First-principles data

intermetallic Ag<sub>3</sub>In (space group C2/m), neutral missing Ag atom (v<sub>Ag</sub>) (site 3 of 3), 32-atom supercell, In-rich conditions
functional: PET-OMat-S (machine-learned potential)
formation enthalpy: 0.35 eV

Zn2Cd2SSeTe2 (space group P-4)
functional: DFT-r2SCAN
E<sub>form</sub>: -0.67 eV atom⁻¹

Ge<sub>2</sub>Pd<sub>6</sub>Sb(10-10) slab (space group P-62m), 18.5 Å thick layer
functional: DFT-PBEsol
WF: 4.75 eV

Cu<sub>2</sub>HgS<sub>2</sub>Se<sub>2</sub>Si(110) slab (space group Fmm2), 13.9 Å thick layer
functional: DFT-r2SCAN
electron affinity χ: 5.42 eV

Nb4AuZnC2 (space group P-6m2), neutral Nb vacancy (site 2 of 2), 32-atom cell, from the pure elements
functional: PET-MAD-S 1.6 (machine-learned potential)
formation enthalpy: 3.29 eV

intermetallic MoFeCo<sub>3</sub> (space group P1)
functional: DFT-r2SCAN
isotropic aggregate V<sub>P</sub>: 5.511 km s⁻¹
transverse sound velocity v<sub>t</sub> of the polycrystalline aggregate: 2.506 km s⁻¹
Debye temperature from elastic constants: 367.5 K

BiSb<sub>5</sub>SeTe<sub>8</sub> (space group Cm)
functional: DFT (LDA)
remark: doubtful: it includes the strain energy of another functional's geometry
E<sub>form</sub>: -0.13 eV atom⁻¹

Ti2STe3 (space group Pm)
functional: r2SCAN+D3(BJ)
density of states N(E) averaged over approximately E<sub>F</sub> ± 0.4 eV: 0.418 states/eV per atom

intermetallic TiNbMoCo (space group F-43m)
functional: DFT-PBEsol
density of states N(E) averaged over approximately E<sub>F</sub> ± 0.4 eV: 0.731 states/eV per atom

intermetallic CdTiAlGa (space group Pmm2)
functional: DFT-HSE06
density of states N(E) averaged over approximately E<sub>F</sub> ± 0.4 eV: 0.269 states/eV per atom

YMn2B2 (space group I4/mmm), (100) surface, 6.9 Å film
functional: DFT-HSE06
remark: doubtful: it includes the strain energy of another functional's geometry
surface energy: 1.44 J m-2

cesium thorium chloride (Cs<sub>2</sub>ThCl<sub>6</sub>) (space group Fm-3m), (111) surface, 6.2 Å thick layer
functional: HSEsol
electron affinity χ: 1.41 eV

Sc3Ir2Cu (space group Cmmm), neutral Ir vacancy, 24-atom cell, from the pure elements
functional: DFT-r2SCAN
formation enthalpy: 2.31 eV

half-Heusler ErNiSb (space group F-43m)
functional: DFT-PBEsol
density of states N(E) averaged over approximately E<sub>F</sub> ± 0.4 eV: 1.830 states/eV per atom
spin polarization P close to the Fermi level: -84.45 %
largest single-site spin moment (m<sub>max</sub>): 2.659 μB

ordered Hf<sub>0.5</sub>Zr<sub>0.5</sub>B<sub>2</sub>(11-20) slab (space group P6/mmm), 9.4 Å thick layer
functional: HISS+SOC
calculated band gap: 0.00 eV

beta′-molybdenum trioxide, Ir-on-Mo substitution (Ir<sub>Mo</sub>) (site 1 of 2), 1/8 substitution
functional: vdW-DF2
remark: doubtful: the moment doesn't fit the electron count, so bands are partly filled on this k-mesh
net magnetic moment of the simulation cell (spin only): 2.778 μB
largest single-site spin moment (m<sub>max</sub>): 1.093 μB